| crystal | case | functional | remark | quadrupole coupling C_Q of ¹⁷O [MHz] | field-gradient asymmetry η |
|---|---|---|---|---|---|
| non-crystalline InGaZnO$_{4}$ formed by cooling at 3 kelvin per picosecond | O atom (bonded to 1 In, 1 Ga and 1 Zn; to 1 In, 1 Ga and 2 Zn without the defect; 2.52 Å from the defect) at an O vacancy (charge +2; the missing O was bonded to 1 In, 1 Ga and 2 Zn; nearest metals Ga at 1.9 Å, In at 2.1 Å, Zn at 2.5 Å, Zn at 2.5 Å and In at 3.7 Å) | DFT-r2SCAN | such values missed their lab check; a learned potential made the glass | 2.98 | 0.36 |